Computed values

* free-standing (001) slab of antipolar orthorhombic (Pbca) Hf0.5Zr0.5O2 with 6 cation layers, indexed on a 10.0 × 5.2 × 5.1 Å cell, Hf and Zr in alternate planes, bare, doped with 1 Ge for Hf per 53 Å² cell, dopants in the outermost cation layer: LDA on r2SCAN+rVV10 geometries (remark: not checked against measurements) solution energy (taking up rutile GeO2 and giving off monoclinic HfO2) -0.122 eV per Ge, change on doping in the vacuum-level step (face near the dopants minus far face) 0.21 eV
* free-standing (111) slab of monoclinic (P21/c) ZrO2 with 6 cation layers, unpassivated slab, 1 Ge in place of Zr per 49 Å² in-plane cell, dopants in the surface cation plane: PBEsol on r2SCAN+rVV10 geometries (remark: not checked against measurements; includes a lasting rearrangement of the host) solution energy (taking up rutile GeO2 and giving off monoclinic ZrO2) 0.260 eV per Ge, change on doping in the vacuum-level step (face near the dopants minus far face) 0.38 eV